1. alpha-quartz SiO2 (P3221), Fe on Si's site, charge -1, spin 5/2, about C2 symmetry, nucleus: O with 1 Si at 1.58 Å and 1 Fe at 1.83 Å, 1.83 Å from the atom with the most spin, mean of 2 alike: r2SCAN on HSE06 geometries (remark: in a test radical the isotropic part was over 25% off the all-electron value) isotropic ¹⁷O hyperfine coupling a -17.2 MHz, axial ¹⁷O hyperfine coupling b (A∥ = a + 2b) -1.86 MHz
2. ferroelectric orthorhombic hafnium oxide, Hf-site Al (Al_{Hf}), charge +1, spin 1, about C1 symmetry, nucleus: O with 1 Al at 2.02 Å and 2 Hf at 2.16 to 2.31 Å, with the most spin, mean of 2 alike: hybrid DFT (HSE06) (remark: a lower, rearranged state exists; the electron may be partly the host's own) isotropic ¹⁷O hyperfine coupling a -24.8 MHz, axial ¹⁷O hyperfine coupling b (A∥ = a + 2b) -61.3 MHz, quadrupole coupling eQVzz/h of ¹⁷O -13.4 MHz, field-gradient asymmetry η 0.19, net spin on the atom (in its Voronoi cell) 0.815 electrons, net s spin on the atom (in its PAW sphere) 0.012 electrons